DFT results

Within PBEsol, Hf on W's site at the 1/2⟨111⟩ screw dislocation in tungsten (space group Im-3m, #229) (Burgers vector 1/2⟨111⟩, line along ⟨111⟩, one defect per 8.2 Å of line) is found to have a distance from Hf to its nearest atom (in the bulk) of 2.77 Å and a Löwdin charge of Hf (in the bulk) of -0.13 e.